Calculations on an In atom (bonded to 5 O; 3.54 Å from the defect) at interstitial H (charge -1; as H on metal; nearest metals Ga at 1.6 Å, In at 2.7 Å, Ga at 2.7 Å, Ga at 2.9 Å and Zn at 2.9 Å) in a-InGaZnO4 (low density, 5.24 g/cc) with DFT-r2SCAN (remark: not checked against measurements; a learned potential made the glass; usually not the lowest form at this charge; without the cell's charged background, about 0.2 eV higher per unit of positive charge; with the core hole its sign may differ) yield an initial-state In 1s binding energy relative to the average for indium in the defect-free film of -0.45 eV and a change in the atom's initial-state In 1s binding energy on introducing the defect of -0.06 eV.
Calculations on an In atom (bonded to 6 O; 2.47 Å from the defect) at interstitial H (charge -1; as a hydroxyl; nearest metals In at 2.5 Å, In at 2.6 Å, In at 2.6 Å, Ga at 2.9 Å and In at 3.0 Å) in amorphous indium gallium zinc oxide with an atomic ratio of In:Ga:Zn = 1:2:1 with DFT-r2SCAN (remark: not checked against measurements; a learned potential made the glass; it may ionize in a larger cell; metals trap two of the electrons, and in HSE06 such forms are almost never as stable as charge +1; includes a lasting rearrangement of the glass; without the cell's charged background, about 0.2 eV higher per unit of positive charge; with the core hole its sign may differ) yield an initial-state In 1s binding energy relative to the average for indium in the defect-free film of -0.21 eV and a change in the atom's initial-state In 1s binding energy on introducing the defect of -0.04 eV.